Simulation summary

compound; space group; theory; result
BaPd3Cu2; P6/mmm; r²SCAN; "electrons per atom (filled shells, Ba 5p) 6.0; band centre from the Fermi level (filled shells, Ba 5p) -13.03 eV; electrons per atom (filled shells, Pd 4d) 9.5; band centre from the Fermi level (filled shells, Pd 4d) -2.42 eV; electrons per atom (filled shells, Cu 3d) 9.8; band centre from the Fermi level (filled shells, Cu 3d) -2.16 eV"
La₁₀Ge₃Sb₃; P-62m; r²SCAN; "electrons per atom (filled shells, La 5d) 2.1; band centre from the Fermi level (filled shells, La 5d) -1.69 eV; electrons per atom (filled shells, La 4f) 0.1; band centre from the Fermi level (filled shells, La 4f) -1.41 eV; electrons per atom (filled shells, Ge 4s) 1.4; band centre from the Fermi level (filled shells, Ge 4s) -7.77 eV"
IrPdSb; P21/m; r²SCAN; "electrons per atom (filled shells, Ir 5d) 8.2; band centre from the Fermi level (filled shells, Ir 5d) -2.96 eV; electrons per atom (filled shells, Pd 4d) 9.4; band centre from the Fermi level (filled shells, Pd 4d) -2.80 eV; electrons per atom (filled shells, Sb 5s) 1.6; band centre from the Fermi level (filled shells, Sb 5s) -10.30 eV"
NaH₂As₃O₉; P-1; r²SCAN; "electrons per atom (filled shells, H 1s) 0.3; band centre from the valence band top (filled shells, H 1s) -6.45 eV; electrons per atom (filled shells, As 4s) 0.6; band centre from the valence band top (filled shells, As 4s) -9.11 eV; electrons per atom (filled shells, As 4p) 1.2; band centre from the valence band top (filled shells, As 4p) -5.01 eV"